Computed values

r2SCAN+rVV10 predicts that a C atom (in C4F4; bonded to 2 F and C) of reacted hexafluorobutadiene (split into 2 × F (on Al) and C4F4 (on Al and Ni)) on bare NiAl(110) (coverage 1.08 per nm²) (remark: other products may be lower) has a bond length d(C-F) of 1.31 Å, a bond distance R(C–C) of 1.35 Å and a height z (z = 0 at the top heavy atom of the adsorbate-free surface) of 2.7 Å.
r2SCAN+rVV10 gives a C atom (bonded to F, and to 3 Cu of the surface) of intact adsorbed CF on clean Cu(111) (coverage 1.14 × 10¹⁴ cm⁻²) a bond length d(C-F) of 1.31 Å, a d(C–Cu_surf) of 1.91 Å and a height z (z = 0 at the top heavy atom of the adsorbate-free surface) of 1.3 Å.
r2SCAN+rVV10 gives a C atom (in CF; bonded to F, and to 2 Ru of the surface) of reacted CF2 (split into CF (on Ru) and F (on Al)) on bare RuAl(110) (coverage 1.00 per nm²) (remark: other products may be lower) a bond length d(C-F) of 1.33 Å, a d(C–Ru_surf) of 1.93 Å and a height z (z = 0 at the top heavy atom of the adsorbate-free surface) of 1.2 Å.
r2SCAN+rVV10 gives a C atom (in C4F5; bonded to F and 2 C) of reacted hexafluorobutadiene (split into C4F5 (on Co and Si) and F (on Si)) on clean Si-Co-Si trilayer-terminated CoSi₂(111) (coverage 0.91 × 10¹⁴ cm⁻²) (remark: other products may be lower) a bond length d(C-F) of 1.33 Å, a shortest C-C bond distance of 1.34 Å, a length of the longest carbon–carbon bond of 1.48 Å and a height z (z = 0 at the top heavy atom of the adsorbate-free surface) of 2.3 Å.